Task: estimate the RPBE result for Au(111) under 3% of biaxial compression.
Answer: work function 5.06 eV

Q: What does LDA on rescaled PBEsol geometries give for a TiN(553) slab (Fm3̄m) (unreconstructed stepped surface with N-terminated (111) terraces, edge termination ranked second in stability by PBEsol at midpoint chemical potentials, minimum coordination number 2 (on N), N-enriched by 0.33 atoms per period vs. bulk and terraces) (remark: not checked against measurements)?
A: The work function is 7.46 eV.
In the lab, TiN (Fm-3m) shows a work function of 3.74 eV (approximate value).

Task: estimate the r2SCAN+rVV10//rev-vdW-DF2 result for a MoSi₂(101) slab (I4/mmm) (outer planes as cut: Si/Si/Mo/Si at depths of 0.0/1.0/2.0/3.0 Å, axes: 3.2 × 3.2 × 7.9 Å) (remark: not checked against measurements).
Answer: work function 5.84 eV
In experiments on MoSi2 (I4/mmm), the work function is 4.73 eV.

Q: What does RPBE//rev-vdW-DF2 give for a ZrAl₃(001) slab (I4/mmm) (outer planes as cut: Zr/Al/Al2/Al at depths of 0.0/0.1/2.3/4.4 Å, axes: 4.0 × 4.0 × 17.3 Å) (remark: not checked against measurements)?
A: The work function is 3.87 eV.
Experiment gives ZrAl3 (phase not stated) a work function of 3.31 eV (1400 K, approximate).

Q: What does r2SCAN+rVV10 give for Ti-substituted Cu(111) with 25% Ti in the first atomic layer (remark: the added element's arrangement is assumed)?
A: The work function is 4.34 eV.

Q: What does RPBE on rescaled PBEsol geometries give for the (855) surface of Mo (Im-3m) (unreconstructed, vicinal to (211)) (remark: not checked against measurements)?
A: The work function is 3.84 eV.
In the lab, Mo (bcc, Im-3m) shows a work function of 4.3 eV (approximate).

Q: What does r2SCAN+rVV10 on rescaled PBEsol geometries give for a RuAl(201) slab (Pm3̄m) (unreconstructed, vicinal to Al-ended (100), second lowest-energy edge termination in PBEsol at midway chemical potentials, whose least coordinated atom is Al with 8 neighbours, with 0.5 fewer Al atoms per period than the crystal and its terraces would have) (remark: not checked against measurements)?
A: The work function is 4.36 eV.

Task: estimate the RPBE//rev-vdW-DF2 result for a Ni₂Si(102) slab (Pnma) (outer planes as cut: Si/Si/Si/Ni at depths of 0.0/0.1/0.2/0.4 Å, axes: 5.0 × 3.7 × 7.0 Å) (remark: not checked against measurements).
Answer: work function 4.58 eV
Measurements on Ni2Si (Pnma) find a work function of 4.9 eV.

Q: What does r2SCAN+rVV10 give for Si-substituted Al(111) with 25% Si in the first atomic layer (remark: the added element's arrangement is assumed)?
A: The work function is 4.18 eV.

Q: What does LDA on rescaled PBEsol geometries give for a NiSi₂(111) slab (fluorite structure, unreconstructed, terminated by a complete Si-Ni-Si trilayer) (remark: not checked against measurements)?
A: The work function is 4.70 eV.

Q: What does optB88-vdW//rev-vdW-DF2 give for a Rh₂Si(102) slab (Pnma) (outer planes as cut: Si/Si2/Si/Rh at depths of 0.0/0.2/0.4/0.6 Å, axes: 5.5 × 3.9 × 7.4 Å) (remark: not checked against measurements)?
A: The work function is 4.76 eV.

Task: estimate the optB88-vdW//rev-vdW-DF2 result for a Pt₂Si(101) slab (I4/mmm) (outer planes as cut: Pt/Pt/Si/Pt at depths of 0.0/1.7/2.5/3.3 Å, axes: 4.0 × 4.0 × 6.0 Å) (remark: not checked against measurements).
Answer: work function 4.77 eV
Experiment gives Pt2Si (I4/mmm) a work function of 5.6 eV (approximate mid-value of reported values).